Computed values

With r²SCAN+rVV10, we obtain for Tl2HfO3 (Pnma) a total magnetic moment per atom of 0.0 Bohr magnetons per atom.